{"formula": "an isolated pair of neutral H and Sb atoms", "case": "lowest electronic state found, relative to the separate atoms", "xc": "scalar-relativistic LDA", "remark": "not checked against measurements", "interaction energy (0.25 Å apart) [eV]": 674.2, "interaction energy (0.3 Å apart) [eV]": 455.5, "interaction energy (0.35 Å apart) [eV]": 315.2, "interaction energy (0.4 Å apart) [eV]": 223.2, "interaction energy (0.45 Å apart) [eV]": 161.9, "interaction energy (0.5 Å apart) [eV]": 120.2}
{"formula": "an isolated pair of neutral Ar and Lu atoms", "case": "lowest electronic state found, relative to the separate atoms", "xc": "scalar-relativistic MP2", "remark": "not checked against measurements", "interaction energy (1.6 Å apart) [eV]": 14.33, "interaction energy (1.8 Å apart) [eV]": 7.064, "interaction energy (2 Å apart) [eV]": 3.526, "interaction energy (2.2 Å apart) [eV]": 1.875, "interaction energy (2.4 Å apart) [eV]": 1.102, "interaction energy (2.6 Å apart) [eV]": 0.648}
{"formula": "an isolated pair of neutral Mg and Si atoms", "case": "lowest electronic state found, relative to the separate atoms", "xc": "scalar-relativistic MP2", "remark": "not checked against measurements", "interaction energy (0.1 Å apart) [eV]": 12415.6, "interaction energy (0.125 Å apart) [eV]": 8719.0, "interaction energy (0.15 Å apart) [eV]": 6436.7, "interaction energy (0.2 Å apart) [eV]": 3808.3, "interaction energy (0.25 Å apart) [eV]": 2400.1, "interaction energy (0.3 Å apart) [eV]": 1592.9}
{"formula": "an isolated pair of neutral Na and Al atoms", "case": "lowest electronic state found, relative to the separate atoms", "xc": "scalar-relativistic Hartree-Fock", "remark": "not checked against measurements", "interaction energy (1.4 Å apart) [eV]": 9.712, "interaction energy (1.5 Å apart) [eV]": 7.472, "interaction energy (1.6 Å apart) [eV]": 5.810, "interaction energy (1.8 Å apart) [eV]": 3.535, "interaction energy (2 Å apart) [eV]": 2.143, "interaction energy (2.2 Å apart) [eV]": 1.114}
{"formula": "isolated neutral Rh–Ta diatomic system", "case": "lowest-energy state found, with respect to the isolated atoms", "xc": "scalar-relativistic PBE0", "remark": "not checked against measurements; lacks spin-orbit coupling, which matters here", "interaction energy (1.8 Å apart) [eV]": -2.103, "interaction energy (2 Å apart) [eV]": -3.884}
{"formula": "isolated neutral Ni–Ge diatomic system", "case": "lowest-energy state found, with respect to the isolated atoms", "xc": "scalar-relativistic r2SCAN", "remark": "not checked against measurements", "interaction energy (0.6 Å apart) [eV]": 771.7, "interaction energy (0.7 Å apart) [eV]": 451.5, "interaction energy (0.8 Å apart) [eV]": 267.7, "interaction energy (0.9 Å apart) [eV]": 160.6, "interaction energy (1 Å apart) [eV]": 94.82, "interaction energy (1.1 Å apart) [eV]": 56.27}
{"formula": "an isolated pair of neutral Ti and Re atoms", "case": "lowest electronic state found, relative to the separate atoms", "xc": "scalar-relativistic r2SCAN", "remark": "not checked against measurements", "interaction energy (0.3 Å apart) [eV]": 9247.4, "interaction energy (0.35 Å apart) [eV]": 6175.2, "interaction energy (0.4 Å apart) [eV]": 4218.7, "interaction energy (0.45 Å apart) [eV]": 2946.4, "interaction energy (0.5 Å apart) [eV]": 2111.3, "interaction energy (0.6 Å apart) [eV]": 1153.4}
{"formula": "an isolated pair of neutral Fe and Mo atoms", "case": "lowest electronic state found, relative to the separate atoms", "xc": "scalar-relativistic MP2", "remark": "not checked against measurements", "interaction energy (0.3 Å apart) [eV]": 7200.5, "interaction energy (0.35 Å apart) [eV]": 4805.3, "interaction energy (0.4 Å apart) [eV]": 3348.6, "interaction energy (0.45 Å apart) [eV]": 2394.0, "interaction energy (0.5 Å apart) [eV]": 1749.3, "interaction energy (0.6 Å apart) [eV]": 979.3}
{"formula": "isolated neutral C–Ca diatomic system", "case": "lowest-energy state found, with respect to the isolated atoms", "xc": "scalar-relativistic MP2", "remark": "not checked against measurements", "interaction energy (0.35 Å apart) [eV]": 812.7, "interaction energy (0.4 Å apart) [eV]": 586.3, "interaction energy (0.45 Å apart) [eV]": 438.2, "interaction energy (0.5 Å apart) [eV]": 335.9, "interaction energy (0.6 Å apart) [eV]": 201.2, "interaction energy (0.7 Å apart) [eV]": 117.2}
{"formula": "isolated neutral Co–Ir diatomic system", "case": "lowest-energy state found, with respect to the isolated atoms", "xc": "scalar-relativistic ωB97M-V", "remark": "not checked against measurements", "interaction energy (0.8 Å apart) [eV]": 409.4, "interaction energy (0.9 Å apart) [eV]": 237.5}
{"formula": "an isolated pair of neutral Y and Cd atoms", "case": "lowest electronic state found, relative to the separate atoms", "xc": "scalar-relativistic CCSD(T)", "remark": "not checked against measurements", "interaction energy (0.45 Å apart) [eV]": 3737.4, "interaction energy (0.5 Å apart) [eV]": 2726.8, "interaction energy (0.6 Å apart) [eV]": 1565.5, "interaction energy (0.7 Å apart) [eV]": 941.3, "interaction energy (0.8 Å apart) [eV]": 564.3, "interaction energy (0.9 Å apart) [eV]": 342.6}
{"formula": "isolated neutral Cl–Nb diatomic system", "case": "lowest-energy state found, with respect to the isolated atoms", "xc": "scalar-relativistic CCSD(T)", "remark": "not checked against measurements", "interaction energy (0.35 Å apart) [eV]": 3490.9, "interaction energy (0.4 Å apart) [eV]": 2479.7, "interaction energy (0.45 Å apart) [eV]": 1761.8, "interaction energy (0.5 Å apart) [eV]": 1286.3, "interaction energy (0.6 Å apart) [eV]": 744.2, "interaction energy (0.7 Å apart) [eV]": 461.8}
{"formula": "isolated neutral Ag–Cs diatomic system", "case": "lowest-energy state found, with respect to the isolated atoms", "xc": "scalar-relativistic r2SCAN", "remark": "not checked against measurements", "interaction energy (1.4 Å apart) [eV]": 50.13, "interaction energy (1.5 Å apart) [eV]": 33.21, "interaction energy (1.6 Å apart) [eV]": 22.01, "interaction energy (1.8 Å apart) [eV]": 9.463, "interaction energy (2 Å apart) [eV]": 3.714, "interaction energy (2.2 Å apart) [eV]": 0.999}
{"formula": "isolated neutral Ga–Se diatomic system", "case": "lowest-energy state found, with respect to the isolated atoms", "xc": "scalar-relativistic PBE0", "remark": "not checked against measurements", "interaction energy (2 Å apart) [eV]": -2.927}
{"formula": "an isolated pair of neutral Zn and Tc atoms", "case": "lowest electronic state found, relative to the separate atoms", "xc": "scalar-relativistic MP2", "remark": "not checked against measurements", "interaction energy (2.2 Å apart) [eV]": 0.422, "interaction energy (2.4 Å apart) [eV]": -0.031}
{"formula": "isolated neutral P–Lu diatomic system", "case": "lowest-energy state found, with respect to the isolated atoms", "xc": "scalar-relativistic CCSD(T)", "remark": "not checked against measurements; less sure, as one determinant describes the pair poorly", "interaction energy (1.4 Å apart) [eV]": 20.20}